Calculated properties

zinc-blende GaAs [F-43m], S on As's site next to Zn on Ga's site, charge 0, atom: As with 1 Zn at 2.43 Å and 3 Ga at 2.43 to 2.44 Å, 2.4 Å from the defect by HSE06 ΔSCF on r2SCAN geometries (remark: such values missed their lab check; one k-point can split like atoms by about 0.3 eV) -> E<sub>B</sub>(As 3d) − E<sub>B</sub>(As 3d, perfect crystal) -0.28 eV
hydroxylated α-Al<sub>2</sub>O<sub>3</sub>(1-102) substrate with 4.1 × 10¹⁴ terminal and 4.1 × 10¹⁴ bridging OH groups per cm², reacted AlMe3 (split into C2H6Al (on Al and O) and CH3 (on Al)), surface coverage 0.82 nm⁻² by r2SCAN on r2SCAN+rVV10 geometries (remark: other products may be lower) -> change in vacuum level on adsorption (after minus before) 0.06 eV
SiH<sub>3</sub>CH<sub>3</sub>* → SiH<sub>2</sub>CH<sub>3</sub>* + H* on F-precovered, Si-terminated tetragonal MoSi<sub>2</sub>(112) (16.9 F/nm²), periodic surface cell of 1.24 square nanometres by harmonic transition-state theory on optB88-vdW//rev-vdW-DF2 (remark: the same calculation in rev-vdW-DF2 missed its lab check on clean surfaces' barriers; the layer has a lower arrangement that the search missed; the surface itself rearranges; the layer rearranges into a higher form than its reference, and a lower one may exist; may include a further rebuilding of the surface; only an estimate, as no saddle converged) -> log₁₀ of the reaction probability per gas-surface collision at 300 °C, without blocking by the layer -13.4
amorphous ternary oxide containing gallium and zinc in a mole ratio of 5 to 1, Ga atom (bonded to 4 O; to 6 O without the defect; 2.53 Å from the defect) at interstitial H (charge -1; as a hydroxyl; nearest metals Ga at 2.5 Å, Ga at 2.5 Å, Ga at 2.5 Å, Zn at 2.6 Å and Ga at 3.2 Å) by LAK on r2SCAN geometries (remark: such values missed their lab check; a learned potential made the glass; metals trap two of the electrons) -> ⁷¹Ga quadrupolar coupling constant C_Q 24.9 MHz
dissociation of adsorbed HCOOH into adsorbed CHOH and O on Ru(10-15) at an EtCp precoverage of 1.8 nm⁻², periodic surface cell of 1.69 square nanometres by RPBE//rev-vdW-DF2 (remark: the clean surface was searched harder than the layer; the clean surface's cell may differ in width) -> difference in gas-referenced transition-state energy between the covered and clean surfaces (covered − clean) 0.29 eV
3C-SiC [F-43m], Te migration by the vacancy mechanism, path: the lowest for long-range travel, on Si's site, paired with a vacancy of Si, charge +1 by DD-r2SCAN (remark: not checked against measurements) -> E<sub>mig</sub> 5.77 eV
α-cristobalite SiO2(101) with 4.9 single silanols per nm², reaction O-W(NtBu)2(NMe2)* + N2H4 → O-W(NtBu)2(NHNH2)* + HNMe2 (co-reactant's ligand exchange; following O-H* + W(NtBu)2(NMe2)2 → O-W(NtBu)2(NMe2)* + HNMe2; the grafted W is bonded to one O of the surface), 1.63 nm² cell by transition-state theory on r2SCAN+rVV10 (remark: this method missed its lab check on barriers; a higher saddle may lie on the way; a lower path may exist) -> decadic logarithm of the rate of passage over the barrier (s⁻¹ per empty site) starting from gas at 1 Torr and 100 °C -2.4, decadic logarithm of the rate of passage over the barrier (s⁻¹ per empty site) starting from gas at 1 Torr and 200 °C -1.6, decadic logarithm of the rate of passage over the barrier (s⁻¹ per empty site) starting from gas at 1 Torr and 300 °C -1.1, decadic logarithm of the rate of passage over the barrier (s⁻¹ per empty site) starting from gas at 1 Torr and 400 °C -0.7, decadic logarithm of the unimolecular rate constant (s⁻¹) for reaction of the adsorbed complex at 100 °C -0.5, decadic logarithm of the unimolecular rate constant (s⁻¹) for reaction of the adsorbed complex at 200 °C 2.4
a single In adatom on W(100) by r2SCAN+rVV10 (remark: the slab's magnetism may be an artefact) -> d(ad–W), shortest, most stable site 2.85 Å, adatom height at the lowest-energy site, relative to the outermost atom of the clean surface 1.64 Å, atoms-in-molecules (AIM) charge at the lowest-energy site -0.19 e, magnitude of the Hirshfeld atomic spin population N↑ − N↓ of the adatom at the minimum-energy site 0.00 μB